Computed values

HSE06@PBE run on C2HfSi (space group No. 160), (11-20) facet, 6.6 Å thick film finished: IP = 4.2 eV
HSE06@PBE run on WSSe (space group P-3m1), sheet, 1 layer (remark: doubtful) finished: IP = 6.0 eV
PBE+D3(BJ) run on Rh2O3(II)-type Al2O3, (010) facet, 9.6 Å thick film finished: IP = 6.4 eV
DFT-LDA run on O1-NiO2 (space group P-3m1), sheet, 2 layers finished: IP = 8.4 eV